Computed values

formula	case	functional	remark	average adsorption energy per F atom relative to HF(g) − ½ H2(g), negative if exothermic [eV]
atomic F adsorbed as a layer on the Al- and Rh-terminated (110) face of RhAl	10.6 F/nm²	r2SCAN+rVV10 on rescaled rev-vdW-DF2 geometries	the same calculation in rev-vdW-DF2 missed its lab check on pure metals; the layer reconstructs the surface, and other reconstructions may be lower; metastable, as a structure with another adatom moved lies lower	-1.01